Simulation summary

- TaN [P-6m2], Au migration by the vacancy mechanism, on N's site, paired with a vacancy of N: optB86b-vdW on r2SCAN geometries (remark: not checked against measurements; activation energies built on it missed their lab check) migration barrier within the (001) plane 4.07 eV, upper bound on the migration barrier for three-dimensional diffusion 4.49 eV, peak energy of the highest impurity–vacancy exchange step, measured from the most strongly bound impurity–vacancy pair 1.61 eV